First-principles data

Compound, Space group, Theory, DOS within ~0.2 eV of EF [states/eV per atom]
rhenium tungsten sulfide (ReWS4), "P-6m2, #187", LDA (VWN), 0.579